| Compound | Space group | System | Functional | Remark | Result |
|---|---|---|---|---|---|
| MgMnMo₂O₈ | #3 | under biaxial strain of +1% in the (010) plane, other dimensions fixed | HSE06 hybrid DFT | - | maximum local spin moment 4.555 Bohr magnetons; E(ε) − E(0) 1.997 meV atom⁻¹; average in-plane stress (σxx + σyy)/2 (tensile > 0) 3.295 GPa |
| Nb₃VCo₂Si₄ | #5 | - | r2SCAN meta-GGA | - | enthalpy of formation -0.62 eV/atom |
| CaFeIrGe₂ | #119 | - | DFT-LDA | without LO-TO splitting | ω_max(Γ) 293 1/cm |
| TiCuB | #164 | - | AM05 | doubtful: it includes the strain energy of another functional's geometry | enthalpy of formation -0.45 eV/atom |